At the r2SCAN-D4//ωB97X-D3(BJ) level, the ionizing collision of an electron with a free YBr3 molecule producing YBr2 + Br⁺ + 2e (remark: not checked against measurements) shows a thermochemical threshold energy at 0 K of 16.53 eV.

At the ωB97M-V//ωB97X-D3(BJ) level, the gas-phase dissociative electron attachment e⁻ + GeCp(OH) → GeCp + OH⁻ (remark: not checked against measurements) shows a thermochemical threshold energy at 0 K of 2.63 eV.

According to ωB97M-V//ωB97X-D3(BJ), the dipolar dissociation (DD) channel e⁻ + TeI4 → I⁻ + [TeI3]⁺ + e⁻ (gas phase) (remark: not checked against measurements) has a thermochemical threshold energy at 0 K of 5.29 eV.

According to ωB97M-V//ωB97X-D3(BJ), the gas-phase dissociative electron attachment e⁻ + Mo(allyl)2 → Mo(allyl) + allyl⁻ (remark: not checked against measurements; a ground state's spin is unsure) has a thermochemical threshold energy at 0 K of 2.67 eV.

At the ωB97M-V//ωB97X-D3(BJ) level, the gas-phase dissociative electron attachment e⁻ + SiMe(NC4H8) → Si(NC4H8) + CH3⁻ (ligand: pyrrolidino) (remark: not checked against measurements) shows a thermochemical threshold energy at 0 K of 3.12 eV.

At the B2GP-PLYP-D3(BJ)//ωB97X-D3(BJ) level, the gas-phase dissociative ionization e⁻ + MeCpH → C6H7 (SMILES [CH2]C1=CC=CC1) + H⁺ + 2 e⁻ (parent molecule: 1-methylcyclopentadiene) (remark: this method's mean absolute error is over its lab check's limit; spin-contaminated) shows a thermochemical threshold energy at 0 K of 17.06 eV.

According to ωB97M-V//ωB97X-D3(BJ), the gas-phase dissociative electron attachment e⁻ + SnMe3(iPr) → SnMe2(iPr)⁻ + CH3 (remark: not checked against measurements) has a thermochemical threshold energy at 0 K of 1.34 eV.

At the ωB97M-V//ωB97X-D3(BJ) level, dissociative electron capture by gaseous TaF2Cl2 to give TaFCl2 + F⁻ (remark: not checked against measurements; a ground state's spin is unsure; spin-contaminated) shows a thermochemical threshold energy at 0 K of 2.44 eV.

At the CCSD(T)//ωB97X-D3(BJ) level, electron attachment to an isolated As(NH2)3 molecule with dissociation into neutral As(NH2)2 and the NH2⁻ anion (remark: not checked against measurements) shows a thermochemical threshold energy at 0 K of 2.31 eV.

According to CCSD(T)//ωB97X-D3(BJ), the dipolar dissociation (DD) channel e⁻ + CoFCl2 → Cl⁻ + [CoFCl]⁺ + e⁻ (gas phase) (remark: not checked against measurements) has a thermochemical threshold energy at 0 K of 9.22 eV.

According to PBE0-D3(BJ)//ωB97X-D3(BJ), the gas-phase dissociative ionization e⁻ + WF5(OiPr) → WF5⁺ + OiPr + 2 e⁻ (remark: not checked against measurements) has a thermochemical threshold energy at 0 K of 12.94 eV.

At the r2SCAN-D4//ωB97X-D3(BJ) level, the gas-phase dissociative electron attachment e⁻ + SiMe3Br → SiMe2Br + CH3⁻ (remark: not checked against measurements) shows a thermochemical threshold energy at 0 K of 3.73 eV.